Calculated properties

PBEsol+U gives Ru2Er2O7 pyrochlore an ε(0) of 20.0. r2SCAN+U and HSE06 predicts that FeMg6O8 (space group Fm-3m) has an ε(0) of 8.6.